Computed values

* Mg4Te3Se (Pmn21), (010) surface: r2SCAN+rVV10 valence band maximum below the vacuum level 5.96 eV
* Ba<sub>2</sub>NdAlO<sub>5</sub> (barium neodymium aluminum oxide) (P2<sub>1</sub>, no. 4), (10-1) surface plane: r2SCAN+rVV10 (remark: 4f levels left out) valence band maximum below the vacuum level 5.34 eV